Computed values

According to harmonic transition-state theory on optB88-vdW//rev-vdW-DF2, the elementary step CH2CC* → CHCC* + H* at the Al/Ni-terminated (110) surface of NiAl (remark: the same calculation in rev-vdW-DF2 missed its lab check on barriers) has a log10 of the forward rate constant in s⁻¹ (200 °C) of 0.6, a log10 of the forward rate constant in s⁻¹ (300 °C) of 2.8, a log10 of the forward rate constant in s⁻¹ (400 °C) of 4.4 and a log10 of the backward rate constant in s⁻¹ (300 °C, per site at unit coverages) of 5.9.
At the harmonic transition-state theory on RPBE//rev-vdW-DF2 level, the surface reaction CH2C(ads) + O(ads) → CHC(ads) + OH(ads) on Rh(111) shows a log10 of the forward rate constant in s⁻¹ (200 °C, per site at unit coverages) of -2.2, a log10 of the forward rate constant in s⁻¹ (300 °C, per site at unit coverages) of 0.5, a log10 of the forward rate constant in s⁻¹ (400 °C, per site at unit coverages) of 2.5 and a log10 of the backward rate constant in s⁻¹ (300 °C, per site at unit coverages) of 6.5.